formula & symmetry & system & theory & result \\
\hline
GaBNAs & Cmm2 & - & rev-vdW-DF2 & V/N 17.9 A^3/atom \\
hexagonal Ru$_{9}$Pt & #187 & - & LDA & average DOS within approximately ±0.2 eV of the Fermi level 0.855 states/eV per atom \\
tetragonal TaRhAl$_{5}$ & #123 & in the ZrRhAl$_{5}$ lattice & GGA-PBEsol & average DOS within approximately ±0.2 eV of the Fermi level 0.488 states/eV per atom; G$_{Hill}$ 58.45 GPa; E$_{VRH}$ 149.4 GPa; stiffness matrix element C11 195.0 GPa; stiffness matrix element C12 59.44 GPa; stiffness matrix element C13 77.30 GPa \\
orthorhombic Nb$_{15}$Co & #65 & -1.6% uniaxial strain parallel to [010] & r²SCAN & average DOS within approximately ±0.4 eV of the Fermi level 1.151 states/eV per atom; E(ε) − E(0) 0.756 meV/atom; σ (uniaxial, tension positive) -0.709 GPa \\
hexagonal AsSb & #194 & - & RPA@r²SCAN & E$_{form}$ 0.18 eV/atom \\
monoclinic KHSe & #9 & - & GGA-PBEsol & electron effective mass m* 0.45 m₀ \\
monoclinic Sn$_{2}$SeTe & #8 & -1% uniaxial strain parallel to [100] & MS0 & calculated bandgap 0.37 eV \\
cubic La$_{2}$Zr$_{2}$S$_{7}$ & #227 & - & MS0 & calculated bandgap 1.90 eV \\